formula; space group; case; method; remark; lowest resonant phonon-scattering frequency (sharp or broad, from the scattering phase shifts) [THz]
beta-Ga2O3; -; Fe_i defect, charge +1, 3 unpaired electrons; HSE06 (partly with r²SCAN force constants) + T-matrix; "not checked against measurements; the defect's scattering is probably a little low; a charged defect's resonance can depend on the cell's size; leaves out scattering by the defect's spin or reorientation; rough, as an atom is too loosely held to be harmonic"; 1.6
wurtzite GaN; P63mc; Hg on Ga's site, charge -1; PBEsol (partly with r²SCAN force constants) + T-matrix; "not checked against measurements; the defect's scattering is probably a little low; a charged defect's resonance can depend on the cell's size; from a small supercell, whose images affect the defect strongly"; 2.0
rutile SnO2; #136; Al_Sn defect, charge -1; r²SCAN + T-matrix; "not checked against measurements; the defect's scattering is probably a little low; a charged defect's resonance can depend on the cell's size"; 4.6
zincite (ZnO); -; C_i defect, charge +1, 1 unpaired electron; r²SCAN + T-matrix; "not checked against measurements; the defect's scattering is probably a little low; a charged defect's resonance can depend on the cell's size; leaves out scattering by the defect's spin or reorientation; rough, as an atom is too loosely held to be harmonic"; 2.1
4H-SiC; -; Pt_C defect, 4H polytype, quasi-cubic (k) C site, neutral; r²SCAN + T-matrix; not checked against measurements; 3.2
zinc-blende GaP; F-43m; interstitial H, charge +1; r²SCAN + T-matrix; "not checked against measurements; the defect's scattering is probably a little low; a charged defect's resonance can depend on the cell's size; rough, as an atom is too loosely held to be harmonic"; 2.1
cubic diamond (C); -; W_C defect, neutral, 2 unpaired electrons; r²SCAN + T-matrix; "not checked against measurements; leaves out scattering by the defect's spin or reorientation"; 4.5
α-Al2O3; R-3c; F on O's site, charge -1, F relaxed off the site, like an interstitial beside a vacancy; HSE06 (partly with r²SCAN force constants) + T-matrix; "not checked against measurements; the defect's scattering is probably a little low; a charged defect's resonance can depend on the cell's size"; 3.0
monoclinic HfO2; #14; Co_Hf defect, charge -2, 3 unpaired electrons; r²SCAN + T-matrix; "not checked against measurements; the defect's scattering is probably a little low; a charged defect's resonance can depend on the cell's size; leaves out scattering by the defect's spin or reorientation; the host's anharmonic force constants fit less well than usual"; 4.4
zinc-blende BP; #216; Mo_B defect, charge -1; PBEsol (partly with r²SCAN force constants) + T-matrix; "not checked against measurements; from a small supercell, whose images affect the defect strongly"; 3.6
zinc-blende AlAs; F-43m; H on As's site, neutral, H relaxed off the site, like an interstitial beside a vacancy; PBEsol (partly with r²SCAN force constants) + T-matrix; not checked against measurements; 4.2